Computed values

exchange reaction of CH3F with F3Si-OH
functional: OrbMol (a learned potential, on PBE0 structures)
ΔE‡: 2.487 eV
reaction energy: -0.226 eV

elementary diffusion step of lead along O–Si(IV)–O at the SiO2/Si(110) interface with +2.0% applied strain (model A, around site 35, Si–O–Si bridge angles 150° and 153°)
functional: PET-MAD (a learned potential)
formation energy referenced to the atom in crystalline Si: 1.73 eV
net energy change on hopping: 0.284 eV

Σ19(116) boundary in copper with carbon occupying both interstice 1 and the spacious substitutional site
functional: PET-MAD (a learned potential)
per-defect segregation energy: -1.16 eV
GB energy: -0.162 J/m²
excess volume per unit grain boundary area: 0.597 Å

wide sample 8 of the Si/amorphous Ti0.50Si0.50 interface with S in place of Si at site 6 of layer 1 (surrounded by 6 Ti and 3 Si)
functional: PET-MAD (a learned potential, unrelaxed)
segregation energy relative to the bulk: -0.867 eV

oxidative addition of the H3Si–SiH3 bond to Ga(CH3)
functional: CCSD(T) at the basis limit
energy of the insertion transition state relative to the free reactants: 95.20 kJ/mol
ΔrE: -80.48 kJ/mol
singlet-to-triplet excitation energy of the inserting species: 222.51 kJ/mol

sample 1 of the interface between amorphous Ti0.62(Si,Ge)0.38 and the underlying Si0.5Ge0.5 with As-for-Ge substitution in the film (site 7, adjacent to 8 Ti and 1 Si)
functional: PET-MAD (a learned potential, unrelaxed)
segregation energy relative to the bulk: -0.895 eV

O hopping along O-Ge(for Si⁴⁺)-CH2(for O) in amorphous SiO2 with an oxygen vacancy (around 125: Si-O-Si 158° and 127°) at -1.0% strain
functional: DFT-HSE06
net energy change on hopping: -3.08 eV
energy barrier for the hop: 1.16 eV

O/Pt(111) at +2% strain after exposure to 300 L of O2 at 600 K
functional: PET-MAD (a learned potential)
differential adsorption energy of atomic oxygen at the coverage reached: -1.22 eV
average E_ads of O: -1.83 eV